DFT results

formula	symmetry	system	functional	remark	result
rhombohedral Cr2TiHf2N5	R-3m	neutral Hf(Ti) center, 40-atom supercell, referenced to the pure elements	r2SCAN+rVV10	-	E_f 0.26 eV
cubic Cu3SbSe4	P-43m	neutral Sb(Se) center, cell size N_atoms = 32	r2SCAN+rVV10	-	electronic density of states near the Fermi level (within about 0.4 eV) 0.397 states/eV per atom
tetragonal Mg6CoNiAu4	I4/mmm	-	SevenNet-l3i5 (machine-learned potential)	-	enthalpy of formation -0.39 eV per atom
monoclinic Tl2Fe3S4	C2/m	-	r2SCAN	-	a-axis lattice constant 11.58 Å; cell parameter along the b axis 12.96 Å; lattice parameter c 5.127 Å
Hf3NbMn8	R3m	neutral Mn vacancy (site 1 of 4), 36-atom cell	r2SCAN	doubtful	electronic density of states near the Fermi level (within about 0.4 eV) 0.874 states/eV per atom; spin polarization ratio near the Fermi energy -1.27 %; total spin magnetic moment of the cell 25.1 μB; maximum site-projected spin moment 2.761 μB
La2ZnVO6	R-3	neutral La vacancy, 30-atom cell, from the pure elements	AM05	doubtful: it includes the strain energy of another functional's geometry	E_f 5.98 eV
rhombohedral V2CrGaO6	R3	neutral vanadium self-interstitial, 40-atom supercell, referenced to the pure elements	PBEsol	-	E_f 1.87 eV
trigonal BaMnP2Se8	P-3	Si(P) center, 1 in every 6 substituted	r2SCAN	doubtful: the moment doesn't fit the electron count, so bands are partly filled on this k-mesh	total spin magnetic moment of the cell 8.215 μB; maximum site-projected spin moment 3.444 μB